Relaxed structures from a DFT study of Sn on Se's site in MgZn7Se8 (F-43m)

They can include metastable forms and reference structures, such as a clean host or a free molecule. Learned potentials proposed many of the starting structures, and made any amorphous part.

A periodic cell (Mg4Se31SnZn28, charge -2), relaxed in DD-RSH-CAM:
64
Lattice="0 11.4043 0 -11.4043 0 0 0 0 11.4043" pbc="T T T"
Mg -11.396 0.007 0.007
Zn -5.711 0.021 0.02
Zn -2.851 2.819 0.024
Zn -11.383 5.692 0.02
Zn -8.585 8.552 0.025
Se -4.278 1.42 1.43
Se -7.134 4.269 1.424
Se -1.419 4.264 1.426
Se -9.984 7.124 1.43
Se -4.254 7.148 1.443
Se -7.14 9.985 1.426
Se -1.442 9.961 1.439
Se -9.943 1.46 1.455
Zn -2.854 0.005 2.83
Zn -5.713 2.833 2.826
Zn -8.571 5.69 2.825
Zn -11.399 8.548 2.831
Zn -0.007 2.851 2.864
Zn -2.859 5.694 2.866
Zn -5.709 8.545 2.865
Zn -8.553 11.396 2.864
Se -4.28 4.213 4.217
Se -7.192 7.124 4.216
Se -1.414 7.157 4.193
Se -4.246 9.991 4.192
Se -7.152 1.443 4.253
Se -1.423 1.416 4.268
Se -9.96 4.252 4.253
Se -9.987 9.981 4.269
Zn -11.397 0.006 5.712
Zn -8.573 2.83 5.708
Zn -2.856 2.856 5.701
Zn -5.703 5.703 5.681
Mg -0.037 5.71 5.704
Zn -8.547 8.547 5.702
Zn -2.863 8.542 5.702
Mg -5.693 11.366 5.704
Se -9.982 1.421 7.124
Se -7.176 4.228 7.112
Se -1.383 10.02 7.125
Se -4.253 1.438 7.151
Se -1.388 4.176 7.152
Sn -4.289 7.115 7.157
Se -9.965 7.15 7.151
Se -7.227 10.014 7.153
Zn -5.697 2.875 8.541
Zn -8.528 5.707 8.541
Zn -8.58 0.022 8.564
Zn -11.381 2.823 8.564
Zn -2.822 5.678 8.552
Zn -5.725 8.581 8.555
Zn -0.027 8.551 8.56
Zn -2.852 11.376 8.56
Se -7.13 1.434 9.977
Se -1.441 1.44 9.964
Se -4.226 4.185 9.996
Se -9.969 4.273 9.977
Se -1.368 7.117 10.038
Se -7.219 7.176 9.997
Se -9.963 9.963 9.963
Se -4.285 10.036 10.04
Mg -5.679 5.723 11.337
Zn -8.54 2.862 11.4
Zn -2.853 8.549 11.383

A periodic cell (Mg4Se31SnZn28, charge -1, net moment 1 μB), relaxed in DD-RSH-CAM:
64
Lattice="0 11.4043 0 -11.4043 0 0 0 0 11.4043" pbc="T T T"
Mg -11.394 0.011 0.006
Zn -2.839 2.82 0.033
Zn -8.538 2.871 0.017
Zn -0.01 5.711 0.002
Zn -8.586 8.563 0.034
Zn -5.699 11.397 0.014
Se -4.282 1.427 1.429
Se -7.124 4.282 1.441
Se -1.421 4.274 1.433
Se -9.976 7.117 1.428
Se -4.252 7.152 1.442
Se -1.452 9.947 1.407
Se -7.131 9.978 1.44
Se -9.941 1.462 1.458
Zn -2.835 0.009 2.805
Zn -5.695 2.858 2.841
Zn -8.537 5.713 2.849
Zn -11.39 8.565 2.807
Zn -8.538 0.009 2.863
Zn -11.392 2.868 2.86
Zn -2.842 5.72 2.858
Zn -5.683 8.556 2.865
Se -1.41 1.417 4.248
Se -1.396 7.173 4.187
Se -4.23 10.008 4.189
Se -7.138 1.464 4.254
Se -9.938 4.267 4.254
Se -4.26 4.26 4.267
Se -7.123 7.13 4.287
Se -9.98 9.984 4.253
Zn -11.38 0.019 5.698
Zn -8.567 2.838 5.704
Zn -2.84 2.822 5.697
Zn -5.781 5.583 5.71
Mg -0.019 5.72 5.691
Zn -8.57 8.559 5.704
Zn -2.798 8.604 5.654
Mg -5.686 11.383 5.694
Se -9.973 1.433 7.125
Se -1.357 4.148 7.117
Se -7.255 10.05 7.126
Se -1.37 10.035 7.122
Se -4.25 1.438 7.153
Se -7.18 4.221 7.177
Se -9.965 7.153 7.154
Sn -4.229 7.192 7.163
Zn -2.844 5.528 8.487
Zn -5.854 8.583 8.505
Zn -8.601 0.028 8.584
Zn -11.375 2.809 8.581
Zn -5.694 2.826 8.575
Zn -8.568 5.716 8.574
Zn -0.036 8.543 8.559
Zn -2.859 11.371 8.56
Se -7.14 1.419 10.001
Se -1.452 1.434 9.964
Se -4.242 4.177 10.003
Se -9.982 4.27 9.996
Se -1.439 7.081 9.962
Se -7.224 7.172 10.003
Se -9.975 9.949 9.965
Se -4.317 9.984 9.98
Mg -5.682 5.726 11.35
Zn -2.866 8.539 11.358

A periodic cell (Mg4Se31SnZn28, charge +2), relaxed in DD-RSH-CAM:
64
Lattice="0 11.4043 0 -11.4043 0 0 0 0 11.4043" pbc="T T T"
Zn -8.568 2.867 0.018
Zn -0.012 5.736 0.029
Zn -2.854 8.596 0.037
Zn -5.708 0.033 0.07
Zn -2.84 2.742 0.115
Mg -5.718 5.737 0.058
Se -1.427 4.269 1.413
Se -9.914 7.144 1.36
Se -4.248 7.189 1.447
Se -7.113 9.958 1.441
Se -1.435 10.042 1.392
Se -4.295 1.422 1.544
Se -9.952 1.462 1.452
Se -7.176 4.29 1.48
Zn -11.257 8.699 2.684
Zn -8.513 0.038 2.831
Zn -11.395 2.863 2.842
Zn -2.751 5.806 2.771
Zn -5.745 2.896 2.861
Zn -8.589 5.73 2.865
Zn -5.67 8.569 2.875
Zn -2.829 11.385 2.894
Se -1.218 7.219 4.008
Se -7.127 1.479 4.274
Se -1.431 1.469 4.277
Se -9.96 4.25 4.258
Se -7.127 7.143 4.322
Se -4.202 9.916 4.278
Se -9.941 10.044 4.26
Se -4.213 4.489 4.366
Zn -2.643 8.496 5.518
Zn -6.19 5.358 5.637
Mg -11.366 5.8 5.619
Mg -5.642 0.012 5.67
Zn -8.67 2.748 5.679
Zn -2.864 2.841 5.692
Zn -8.596 8.581 5.699
Zn -0.043 11.391 5.675
Sn -3.772 6.396 6.616
Se -10.098 1.428 7.139
Se -4.251 1.484 7.141
Se -1.57 4.457 7.098
Se -9.963 7.182 7.148
Se -7.179 10.029 7.105
Se -1.444 9.96 7.088
Se -7.325 4.093 7.25
Zn -2.836 0.016 8.491
Zn -0.022 8.573 8.52
Zn -8.631 0.034 8.552
Zn -5.748 2.747 8.578
Zn -0.013 2.9 8.583
Zn -8.634 5.724 8.56
Zn -5.998 8.906 8.835
Zn -2.771 5.347 9.072
Se -1.483 1.49 9.912
Se -7.125 7.116 9.909
Se -9.965 9.93 9.94
Se -7.178 1.383 10.021
Se -10.016 4.309 10.001
Se -1.476 7.152 9.977
Se -4.246 10.047 9.991
Se -4.393 4.061 10.147
Mg -11.378 0.06 11.341
Zn -8.514 8.558 11.37

A periodic cell (Mg4Se31SnZn28, charge +1, net moment 1 μB), relaxed in DD-RSH-CAM:
64
Lattice="0 11.4043 0 -11.4043 0 0 0 0 11.4043" pbc="T T T"
Zn -2.818 2.787 0.045
Zn -8.538 2.862 0.02
Mg -5.701 5.701 0.018
Zn -8.614 8.583 0.045
Se -4.283 1.404 1.415
Se -1.417 4.27 1.417
Se -9.997 7.118 1.415
Se -4.24 7.161 1.425
Se -7.132 9.984 1.417
Se -1.432 9.969 1.405
Se -9.938 1.463 1.457
Se -7.14 4.261 1.482
Zn -2.808 0.03 2.801
Zn -5.683 2.829 2.837
Zn -8.572 5.717 2.838
Zn -2.816 5.743 2.806
Zn -11.372 8.593 2.802
Zn -5.659 8.585 2.806
Zn -8.525 0.029 2.854
Zn -11.372 2.877 2.854
Se -1.378 7.164 4.164
Se -4.238 10.026 4.162
Se -1.406 1.446 4.25
Se -7.13 1.47 4.273
Se -9.931 4.271 4.273
Se -4.217 4.289 4.268
Se -7.112 7.184 4.269
Se -9.956 9.995 4.25
Zn -6.051 5.35 5.38
Zn -2.752 8.652 5.503
Zn -11.371 0.03 5.666
Zn -8.568 2.833 5.715
Zn -2.829 2.81 5.715
Mg -0.014 5.721 5.69
Zn -8.592 8.572 5.715
Mg -5.68 11.388 5.69
Se -9.973 1.429 7.127
Se -4.247 1.436 7.142
Se -1.434 4.23 7.143
Se -9.965 7.154 7.142
Se -7.172 9.968 7.142
Se -1.381 10.02 7.081
Se -7.142 4.259 7.192
Sn -4.053 7.349 7.298
Zn -0.006 8.573 8.518
Zn -2.828 11.397 8.518
Zn -8.578 0.007 8.559
Zn -11.394 2.825 8.558
Zn -5.691 2.783 8.566
Zn -8.618 5.711 8.566
Zn -2.811 5.437 8.737
Zn -5.965 8.593 8.738
Se -1.451 1.435 9.94
Se -1.447 7.128 9.933
Se -9.967 9.949 9.94
Se -4.272 9.954 9.933
Se -7.146 1.412 9.983
Se -9.989 4.255 9.983
Se -4.305 4.132 10.058
Se -7.269 7.097 10.057
Mg -11.376 0.025 11.39
Zn -0.008 5.692 11.39
Zn -2.841 8.559 11.394
Zn -5.71 11.393 11.39

A periodic cell (Mg4Se31SnZn28, net moment 2 μB), relaxed in HSE06 with forces of up to 0.12 eV/Å left:
64
Lattice="0 11.4043 0 -11.4043 0 0 0 0 11.4043" pbc="T T T"
Zn -5.715 0.016 0.009
Zn -2.859 2.82 0.005
Zn -8.556 2.86 0.009
Zn -11.397 5.697 0.011
Zn -2.873 8.575 0.007
Zn -8.613 8.6 0.055
Se -4.28 1.429 1.423
Se -1.424 4.258 1.403
Se -9.983 7.127 1.428
Se -7.13 10 1.435
Se -1.451 9.972 1.434
Se -9.941 1.462 1.46
Se -7.147 4.247 1.458
Se -4.244 7.162 1.452
Zn -2.854 0.012 2.836
Zn -5.713 2.834 2.847
Zn -8.561 5.698 2.836
Zn -2.839 5.701 2.823
Zn -11.373 8.594 2.809
Zn -5.683 8.578 2.849
Zn -8.547 0.018 2.871
Zn -0.002 2.851 2.853
Se -1.359 7.133 4.134
Se -9.926 4.232 4.24
Se -7.151 7.16 4.248
Se -4.205 9.956 4.212
Se -7.131 1.445 4.27
Se -1.422 1.433 4.268
Se -4.258 4.267 4.253
Se -9.968 9.996 4.272
Zn -5.838 5.591 5.579
Zn -2.73 8.499 5.581
Zn -11.397 0.013 5.707
Zn -8.557 2.828 5.709
Zn -2.86 2.825 5.704
Mg -11.382 5.709 5.679
Zn -8.563 8.574 5.725
Mg -5.677 11.353 5.707
Se -9.975 1.431 7.125
Se -1.433 4.233 7.131
Se -7.158 4.262 7.141
Sn -4.26 7.194 7.122
Se -1.401 9.995 7.093
Se -4.25 1.446 7.154
Se -9.953 7.166 7.157
Se -7.168 9.947 7.19
Zn -5.702 2.841 8.543
Zn -0.004 8.586 8.533
Zn -2.867 11.362 8.534
Zn -8.563 0.019 8.562
Zn -0.002 2.828 8.556
Zn -8.586 5.702 8.559
Zn -2.716 5.584 8.689
Zn -5.853 8.48 8.699
Se -1.483 1.445 9.918
Se -9.959 9.973 9.948
Se -7.13 1.442 9.977
Se -4.253 4.217 9.967
Se -9.996 4.261 9.976
Se -1.398 7.16 9.998
Se -4.308 9.976 9.985
Se -7.289 7.126 10.062
Mg -0.009 0.033 11.393
Mg -5.697 5.711 11.399
